Task: estimate the ωB97M-V//ωB97X-D3(BJ) result for the gas-phase dissociative electron attachment e⁻ + C2HF3 → CF2=CH⁻ + F (parent molecule: trifluoroethylene) (remark: not checked against measurements).
Answer: thermochemical onset at 0 K 3.23 eV

Task: estimate the RPBE result for Sc substituting for Al at the metastable form of the coincidence interface of Al3Sc(111) with N-terminated wurtzite AlN(000-1) (one antisite atom per 1.16 nm², matched at 4:13 surface cells, rotated by 13.9°, AlN strained by 3.2% and 3.2%) (remark: the same calculation in r2SCAN missed its lab check; an idealized interface, with no sites tried inside the AlN; the clean interface may be only metastable; the fracture surfaces are metastable; a lower, rearranged form isn't counted; the conductor would break within itself first).
Answer: change in work of separation per antisite atom from the Rice–Wang model, antisite on the Al3Sc fracture surface, negative for embrittlement 0.29 eV

Q: What does PBEsol on HSE06 geometries give for lithium incorporated on the gallium sublattice (Li_Ga) in wurtzite GaN (P6_3mc) (charge +1, spin 3/2, about Cs symmetry, nucleus: Ga with 4 N at 1.92 to 1.95 Å, 1.95 Å from the atom with the most spin, mean of 4 alike) (remark: a lower, rearranged state exists; the ground state is unsure)?
A: The nuclear quadrupole coupling constant (NQCC) of gallium-69 is 8.78 MHz and the Voronoi spin population of the atom is 0.000 electrons.

Task: estimate the DD-PBE0 on HSE06 geometries result for an indium vacancy (V_In) in ZnGaInO4 (P2/m) (Ga and Zn ordered in rows, charge 0, spin 1/2, on the In site with 6 O at a mean 2.19 Å, about C1 symmetry, nucleus: O with 1 O at 1.31 Å, 1 Zn at 2.22 Å and 1 In at 2.39 Å, 1.31 Å from the atom with the most spin) (remark: the state is in doubt).
Answer: isotropic ¹⁷O hyperfine constant A_iso -46.3 MHz, ¹⁷O anisotropic HFCC A_aniso (A∥ = A_iso + 2A_aniso) -82.4 MHz and Voronoi spin population of the atom 0.469 electrons

Task: estimate the rev-vdW-DF2 result for the reaction Rh(EtCp)(cod)* → Rh(cyclo[C(CHCH3)CHCHCHCH])(cod)* + H* on Rh(111) (cod: 1,5-cyclooctadiene) (remark: this method puts whole depositions too far uphill).
Answer: ΔE_rxn (species adsorbed separately) -1.87 eV

Q: What does harmonic transition-state theory on r2SCAN+rVV10//rev-vdW-DF2 give for the reaction CCHCHCHC* → CHCHC* + CHC* on Si-terminated NiSi2(111) (remark: the same calculation in rev-vdW-DF2 missed its lab check on barriers; the surface itself rearranges; a lower minimum than the products' lies just after the saddle)?
A: The log10 of the reverse rate constant in s⁻¹ at 300 °C, per site at unit coverages is 4.7.

Task: estimate the r2SCAN on r2SCAN+rVV10 geometries result for intact adsorbed EtOH on low-cristobalite SiO2 (101) facet carrying trimethylsilyloxy groups at 2.4/nm² and OH at 2.4/nm² (coverage 0.61 per nm²) (remark: one of several forms of this termination).
Answer: vacuum level with the adsorbate relative to that of the adsorbate-free surface -0.08 eV

Q: What does r2SCAN + spin-orbit coupling give for L12 In3Y (remark: not checked against measurements)?
A: The ρλ at constant λ is 11.4 ×10⁻¹⁶ Ω m².